Q: What does PBEsol + non-self-consistent spin-orbit coupling on rescaled r2SCAN geometries give for a free-standing (110) nanofilm (thickness 0.21 nm) of purple plague (AuAl2) in Fm-3m (1 atomic layer, 300 K, current along [1-10]) (remark: not checked against measurements)?
A: The Sharvin conductance per unit width with EF shifted by -0.2 eV is 2.68 G₀/nm, the Sharvin conductance per unit width with EF shifted by -0.1 eV is 3.25 G₀/nm, the Sharvin conductance per unit width with EF shifted by +0.1 eV is 3.69 G₀/nm and the Sharvin conductance per unit width with EF shifted by +0.2 eV is 3.92 G₀/nm.

Q: What does PBEsol + non-self-consistent spin-orbit coupling on rescaled r2SCAN geometries give for a free-standing (11-20) nanofilm (thickness 1.49 nm) of Al3Ir in P63/mmc (7 atomic layers, 300 K, current along [1-100]) (remark: not checked against measurements)?
A: The Sharvin conductance per unit width with EF shifted by -0.2 eV is 5.02 G₀/nm, the Sharvin conductance per unit width with EF shifted by -0.1 eV is 5.63 G₀/nm, the Sharvin conductance per unit width with EF shifted by +0.1 eV is 5.71 G₀/nm and the Sharvin conductance per unit width with EF shifted by +0.2 eV is 5.35 G₀/nm.

Task: estimate the RPBE on rescaled r2SCAN geometries result for a free-standing (11-20) nanofilm (thickness 1.43 nm) of Al3Cu2 in P-3m1 (7 atomic layers, 300 K, current along [0001]) (remark: not checked against measurements).
Answer: Sharvin conductance per unit width with EF shifted by -0.2 eV 9.82 G₀/nm, Sharvin conductance per unit width with EF shifted by -0.1 eV 9.82 G₀/nm, Sharvin conductance per unit width with EF shifted by +0.1 eV 9.35 G₀/nm and Sharvin conductance per unit width with EF shifted by +0.2 eV 9.38 G₀/nm

Q: What does PBEsol + non-self-consistent spin-orbit coupling on rescaled r2SCAN geometries give for a free-standing (110) nanofilm (thickness 1.46 nm) of platinum dialuminide (PtAl2) in Fm-3m (7 atomic layers, 300 K, current along [1-10]) (remark: not checked against measurements)?
A: The width-normalised Sharvin conductance GSh/W is 11.5 G₀/nm, the ballistic conductance per unit cross-sectional area is 0.609 ×10¹⁵ S/m², the bulk-normalized ballistic conductance per area is 0.711 and the σ/σ_bulk (same constant τ) is 0.487.

Q: What does PBEsol + non-self-consistent spin-orbit coupling on rescaled r2SCAN geometries give for a free-standing 1.25 nm thick (101) film of IrSi in Pnma (18 atomic layers, both faces Ir-terminated and cut 0.21 Å above the next Si layer, 300 K, current along [10-1]) (remark: not checked against measurements; functionals differ widely on its moments)?
A: The Sharvin conductance per unit width with EF shifted by -0.2 eV is 5.31 G₀/nm, the Sharvin conductance per unit width with EF shifted by -0.1 eV is 5.02 G₀/nm, the Sharvin conductance per unit width with EF shifted by +0.1 eV is 4.33 G₀/nm and the Sharvin conductance per unit width with EF shifted by +0.2 eV is 4.33 G₀/nm.

Q: What does PBEsol + non-self-consistent spin-orbit coupling on rescaled r2SCAN geometries give for a free-standing (0001) nanofilm (thickness 1.34 nm) of rhenium (Re) in P63/mmc (6 atomic layers, 300 K, current along [11-20]) (remark: not checked against measurements)?
A: The Sharvin conductance per unit width with EF shifted by -0.2 eV is 21.8 G₀/nm, the Sharvin conductance per unit width with EF shifted by -0.1 eV is 21.2 G₀/nm, the Sharvin conductance per unit width with EF shifted by +0.1 eV is 17.1 G₀/nm and the Sharvin conductance per unit width with EF shifted by +0.2 eV is 16.0 G₀/nm.

Task: estimate the RPBE on rescaled r2SCAN geometries result for a free-standing 1.14 nm thick (001) film of TaP in I41md (8 atomic layers, unlike faces with the top one Ta-terminated, with 9 Cl atoms/nm² adsorbed in an ordered layer on the top face, 300 K, current along the more conductive in-plane <100> axis) (remark: not checked against measurements).
Answer: Sharvin conductance per unit width with EF shifted by -0.2 eV 8.83 G₀/nm, Sharvin conductance per unit width with EF shifted by -0.1 eV 7.72 G₀/nm, Sharvin conductance per unit width with EF shifted by +0.1 eV 5.97 G₀/nm and Sharvin conductance per unit width with EF shifted by +0.2 eV 4.19 G₀/nm

Q: What does r2SCAN meta-GGA give for a free-standing (001) nanofilm (thickness 1.84 nm) of palladium monosilicide (PdSi) in Pnma (24 atomic layers, both faces Si-terminated and cut 0.73 Å above the next Pd layer, 300 K, current along [010]) (remark: not checked against measurements)?
A: The width-normalised Sharvin conductance GSh/W is 11.2 G₀/nm, the ballistic conductance per unit cross-sectional area is 0.473 ×10¹⁵ S/m², the bulk-normalized ballistic conductance per area is 0.962 and the σ/σ_bulk (same constant τ) is 0.785.

Q: What does RPBE on rescaled r2SCAN geometries give for a free-standing (001) nanofilm (thickness 1.75 nm) of titanium monosilicide (TiSi) in Pnma (28 atomic layers, both faces Si/Ti-terminated and cut 1.13 Å above the next Si/Ti layer, 300 K, current along [100]) (remark: not checked against measurements)?
A: The width-normalised Sharvin conductance GSh/W is 4.75 G₀/nm, the ballistic conductance per unit cross-sectional area is 0.208 ×10¹⁵ S/m², the bulk-normalized ballistic conductance per area is 0.857 and the σ/σ_bulk (same constant τ) is 0.455.

Task: estimate the PBEsol on rescaled r2SCAN geometries result for a free-standing (01-12) nanofilm (thickness 1.48 nm) of Al3Pt2 in P-3m1 (21 atomic layers, 300 K, current along [2-1-10]) (remark: not checked against measurements).
Answer: width-normalised Sharvin conductance GSh/W 9.77 G₀/nm, ballistic conductance per unit cross-sectional area 0.512 ×10¹⁵ S/m², bulk-normalized ballistic conductance per area 1.06 and σ/σ_bulk (same constant τ) 0.732

Q: What does PBEsol on rescaled r2SCAN geometries give for a free-standing (110) nanofilm (thickness 0.24 nm) of AlSc in Pm-3m (1 atomic layer, 300 K, current along [1-10]) (remark: not checked against measurements; the relaxation wasn't fully converged)?
A: The Sharvin conductance per unit width with EF shifted by -0.2 eV is 2.81 G₀/nm, the Sharvin conductance per unit width with EF shifted by -0.1 eV is 2.52 G₀/nm, the Sharvin conductance per unit width with EF shifted by +0.1 eV is 1.84 G₀/nm and the Sharvin conductance per unit width with EF shifted by +0.2 eV is 2.08 G₀/nm.

Q: What does r2SCAN meta-GGA give for a free-standing (111) nanofilm (thickness 2.92 nm) of tantalum nitride (TaN) in Fm-3m (23 atomic layers, both faces Ta-terminated, 300 K, current along [10-1]) (remark: not checked against measurements)?
A: The Sharvin conductance per unit width with EF shifted by -0.2 eV is 35.5 G₀/nm, the Sharvin conductance per unit width with EF shifted by -0.1 eV is 34.6 G₀/nm, the Sharvin conductance per unit width with EF shifted by +0.1 eV is 35.4 G₀/nm and the Sharvin conductance per unit width with EF shifted by +0.2 eV is 37.9 G₀/nm.

Q: What does PBEsol on rescaled r2SCAN geometries give for a free-standing (001) nanofilm (thickness 0.89 nm) of AlCu3 in Pmmn (with the a axis shorter than b, 8 atomic layers, both faces Al/Cu-terminated and cut 0.77 Å above the next Cu layer, 300 K, current along [010]) (remark: not checked against measurements)?
A: The width-normalised Sharvin conductance GSh/W is 9.62 G₀/nm, the ballistic conductance per unit cross-sectional area is 0.835 ×10¹⁵ S/m², the bulk-normalized ballistic conductance per area is 0.869 and the σ/σ_bulk (same constant τ) is 0.841.

Task: estimate the r2SCAN meta-GGA result for a free-standing (112) nanofilm (thickness 0.68 nm) of niobium arsenide (NbAs) in I41md (6 atomic layers, unlike faces with the top one Nb-terminated, with 3.2 O atoms/nm² adsorbed in an ordered layer on the top face, 300 K, current along [11-1]) (remark: not checked against measurements; magnetic here, unlike the bulk, perhaps spuriously; functionals differ widely on its moments; very sensitive to the Fermi level).
Answer: Sharvin conductance per unit width with EF shifted by -0.2 eV 1.89 G₀/nm, Sharvin conductance per unit width with EF shifted by -0.1 eV 1.35 G₀/nm, Sharvin conductance per unit width with EF shifted by +0.1 eV 0.897 G₀/nm and Sharvin conductance per unit width with EF shifted by +0.2 eV 1.46 G₀/nm

Task: estimate the RPBE on rescaled r2SCAN geometries result for a free-standing (111) nanofilm (thickness 0.42 nm) of osmium monosilicide (OsSi) in Pm-3m (5 atomic layers, both faces Si-terminated, 300 K, current along [10-1]) (remark: not checked against measurements).
Answer: width-normalised Sharvin conductance GSh/W 4.69 G₀/nm, ballistic conductance per unit cross-sectional area 0.848 ×10¹⁵ S/m², bulk-normalized ballistic conductance per area 1.77 and σ/σ_bulk (same constant τ) 0.971

Q: What does r2SCAN meta-GGA give for a free-standing 0.71 nm thick (0001) film of WC in P-6m2 (5 atomic layers, both faces W-terminated, with 6.8 F atoms/nm² adsorbed in an ordered layer on the top face, 300 K, current along [11-20]) (remark: not checked against measurements)?
A: The Sharvin conductance per unit width with EF shifted by -0.2 eV is 4.32 G₀/nm, the Sharvin conductance per unit width with EF shifted by -0.1 eV is 4.37 G₀/nm, the Sharvin conductance per unit width with EF shifted by +0.1 eV is 4.60 G₀/nm and the Sharvin conductance per unit width with EF shifted by +0.2 eV is 3.70 G₀/nm.

Q: What does PBEsol on rescaled r2SCAN geometries give for a free-standing (100) nanofilm (thickness 1.06 nm) of titanium nitride (TiN) in Fm-3m (5 atomic layers, with 5.6 N atoms/nm² adsorbed in an ordered layer on the top face, 300 K, current along [001]) (remark: not checked against measurements)?
A: The width-normalised Sharvin conductance GSh/W is 13.6 G₀/nm, the ballistic conductance per unit cross-sectional area is 1.00 ×10¹⁵ S/m², the bulk-normalized ballistic conductance per area is 0.883, the σ/σ_bulk (same constant τ) is 0.715 and the G_bal/G_bal,clean along the same crystal direction is 0.837.

Q: What does PBEsol on rescaled r2SCAN geometries give for a free-standing (10-10) nanofilm (thickness 0.42 nm) of Al3Ni2 in P-3m1 (4 atomic layers, both faces Al-terminated, 300 K, current along [0001]) (remark: not checked against measurements; very sensitive to the Fermi level)?
A: The width-normalised Sharvin conductance GSh/W is 0.812 G₀/nm, the ballistic conductance per unit cross-sectional area is 0.151 ×10¹⁵ S/m², the bulk-normalized ballistic conductance per area is 0.327 and the σ/σ_bulk (same constant τ) is 0.189.

Task: estimate the PBEsol on rescaled r2SCAN geometries result for a free-standing (101) nanofilm (thickness 2 nm) of zirconium trialuminide (Al3Zr) in I4/mmm (D023 structure, 41 atomic layers, both faces Al-terminated and cut 0.49 Å above the next Al layer, 300 K, current along [1-1-1]) (remark: not checked against measurements).
Answer: Sharvin conductance per unit width with EF shifted by -0.2 eV 6.09 G₀/nm, Sharvin conductance per unit width with EF shifted by -0.1 eV 6.74 G₀/nm, Sharvin conductance per unit width with EF shifted by +0.1 eV 4.99 G₀/nm and Sharvin conductance per unit width with EF shifted by +0.2 eV 4.56 G₀/nm

Q: What does PBEsol on rescaled r2SCAN geometries give for a free-standing (001) nanofilm (thickness 0.55 nm) of zirconium disilicide (ZrSi2) in Cmcm (3 atomic layers, 300 K, current along [1-10]) (remark: not checked against measurements)?
A: The Sharvin conductance per unit width with EF shifted by -0.2 eV is 3.67 G₀/nm, the Sharvin conductance per unit width with EF shifted by -0.1 eV is 3.68 G₀/nm, the Sharvin conductance per unit width with EF shifted by +0.1 eV is 3.51 G₀/nm and the Sharvin conductance per unit width with EF shifted by +0.2 eV is 2.88 G₀/nm.

Q: What does DFT (PBEsol) give for a free-standing 1.21 nm thick (100) film of Ni in Fm-3m (7 atomic layers, 300 K, current along [001]) (remark: not checked against measurements)?
A: The width-normalised Sharvin conductance GSh/W is 26.0 G₀/nm, the ballistic conductance per unit cross-sectional area is 1.66 ×10¹⁵ S/m², the bulk-normalized ballistic conductance per area is 0.856, the σ/σ_bulk (same constant τ) is 0.828 and the majority-spin fraction of the ballistic conductance is 31 %.

Q: What does PBEsol on rescaled r2SCAN geometries give for a free-standing (110) nanofilm (thickness 1.31 nm) of Al3Ru2 in I4/mmm (6 atomic layers, 300 K, current along [1-10]) (remark: not checked against measurements)?
A: The width-normalised Sharvin conductance GSh/W is 8.34 G₀/nm, the ballistic conductance per unit cross-sectional area is 0.496 ×10¹⁵ S/m², the bulk-normalized ballistic conductance per area is 0.957 and the σ/σ_bulk (same constant τ) is 0.585.

Task: estimate the PBEsol on rescaled r2SCAN geometries result for a free-standing (110) nanofilm (thickness 0.73 nm) of ditantalum silicide (Ta2Si) in I4/mcm (7 atomic layers, both faces Ta-terminated and cut 0.75 Å above the next Si layer, 300 K, current along [001]) (remark: not checked against measurements).
Answer: Sharvin conductance per unit width with EF shifted by -0.2 eV 5.16 G₀/nm, Sharvin conductance per unit width with EF shifted by -0.1 eV 5.41 G₀/nm, Sharvin conductance per unit width with EF shifted by +0.1 eV 6.39 G₀/nm and Sharvin conductance per unit width with EF shifted by +0.2 eV 6.37 G₀/nm

Q: What does r2SCAN meta-GGA give for a free-standing (0001) nanofilm (thickness 1.48 nm) of vanadium disilicide (VSi2) in P6222 (7 atomic layers, 300 K, current along [11-20]) (remark: not checked against measurements; magnetic here, unlike the bulk, perhaps spuriously)?
A: The width-normalised Sharvin conductance GSh/W is 5.14 G₀/nm, the ballistic conductance per unit cross-sectional area is 0.270 ×10¹⁵ S/m², the bulk-normalized ballistic conductance per area is 0.661, the σ/σ_bulk (same constant τ) is 0.756 and the majority-spin fraction of the ballistic conductance is 46 %.

Task: estimate the PBEsol on rescaled r2SCAN geometries result for a free-standing (111) nanofilm (thickness 0.65 nm) of hafnium nitride (HfN) in Fm-3m (5 atomic layers, both faces Hf-terminated, 300 K, current along [1-21]) (remark: not checked against measurements).
Answer: Sharvin conductance per unit width with EF shifted by -0.2 eV 9.48 G₀/nm, Sharvin conductance per unit width with EF shifted by -0.1 eV 8.61 G₀/nm, Sharvin conductance per unit width with EF shifted by +0.1 eV 7.87 G₀/nm and Sharvin conductance per unit width with EF shifted by +0.2 eV 7.01 G₀/nm

Task: estimate the PBEsol + non-self-consistent spin-orbit coupling on rescaled r2SCAN geometries result for a free-standing (111) nanofilm (thickness 0.46 nm) of molybdenum (Mo) in Im-3m (5 atomic layers, 300 K, current along [10-1]) (remark: not checked against measurements; very sensitive to the Fermi level).
Answer: Sharvin conductance per unit width with EF shifted by +0.1 eV 1.06 G₀/nm

Task: estimate the RPBE on rescaled r2SCAN geometries result for a free-standing (110) nanofilm (thickness 1.3 nm) of scandium trialuminide (Al3Sc) in Pm-3m (9 atomic layers, both faces Al-terminated, with 4.2 Cl atoms/nm² adsorbed in an ordered layer on the top face, 300 K, current along [001]) (remark: not checked against measurements).
Answer: Sharvin conductance per unit width with EF shifted by -0.2 eV 8.99 G₀/nm, Sharvin conductance per unit width with EF shifted by -0.1 eV 9.69 G₀/nm, Sharvin conductance per unit width with EF shifted by +0.1 eV 8.46 G₀/nm and Sharvin conductance per unit width with EF shifted by +0.2 eV 8.23 G₀/nm

Task: estimate the RPBE on rescaled r2SCAN geometries result for a free-standing 0.67 nm thick (100) film of NbP in I41md (4 atomic layers, with 2.6 F atoms/nm² adsorbed in an ordered layer on the top face, 300 K, current along [010]) (remark: not checked against measurements).
Answer: width-normalised Sharvin conductance GSh/W 3.12 G₀/nm, ballistic conductance per unit cross-sectional area 0.359 ×10¹⁵ S/m², bulk-normalized ballistic conductance per area 5.79, σ/σ_bulk (same constant τ) 3.07 and G_bal/G_bal,clean along the same crystal direction 0.763

Task: estimate the RPBE on rescaled r2SCAN geometries result for a free-standing (0001) nanofilm (thickness 3.02 nm) of molybdenum phosphide (MoP) in P-6m2 (19 atomic layers, both faces Mo-terminated, with 5.5 F atoms/nm² adsorbed in an ordered layer on the top face, 300 K, current along [1-100]) (remark: not checked against measurements).
Answer: width-normalised Sharvin conductance GSh/W 22.5 G₀/nm, ballistic conductance per unit cross-sectional area 0.573 ×10¹⁵ S/m², bulk-normalized ballistic conductance per area 0.960, σ/σ_bulk (same constant τ) 0.614 and G_bal/G_bal,clean along the same crystal direction 0.952

Task: estimate the PBEsol + non-self-consistent spin-orbit coupling on rescaled r2SCAN geometries result for a free-standing (10-10) nanofilm (thickness 3 nm) of Al3Pd2 in P-3m1 (25 atomic layers, both faces Al-terminated, 300 K, current along [0001]) (remark: not checked against measurements).
Answer: width-normalised Sharvin conductance GSh/W 13.1 G₀/nm, ballistic conductance per unit cross-sectional area 0.340 ×10¹⁵ S/m², bulk-normalized ballistic conductance per area 0.756 and σ/σ_bulk (same constant τ) 0.708

Task: estimate the RPBE on rescaled r2SCAN geometries result for a free-standing 3.01 nm thick (11-20) film of Os in P63/mmc (22 atomic layers, 300 K, current along [1-100]) (remark: not checked against measurements; functionals differ widely on its moments).
Answer: width-normalised Sharvin conductance GSh/W 24.8 G₀/nm, ballistic conductance per unit cross-sectional area 0.633 ×10¹⁵ S/m², bulk-normalized ballistic conductance per area 0.566, σ/σ_bulk (same constant τ) 0.247 and majority-spin fraction of the ballistic conductance 50 %

Task: estimate the RPBE on rescaled r2SCAN geometries result for a free-standing (100) nanofilm (thickness 0.73 nm) of AlPt in P213 (6 atomic layers, both faces Al/Pt-terminated and cut 0.92 Å above the next Al/Pt layer, with 4.2 Cl atoms/nm² adsorbed in an ordered layer on the top face, 300 K, current along the less conductive in-plane <100> axis) (remark: not checked against measurements).
Answer: Sharvin conductance per unit width with EF shifted by -0.2 eV 3.96 G₀/nm, Sharvin conductance per unit width with EF shifted by -0.1 eV 3.60 G₀/nm, Sharvin conductance per unit width with EF shifted by +0.1 eV 3.86 G₀/nm and Sharvin conductance per unit width with EF shifted by +0.2 eV 3.81 G₀/nm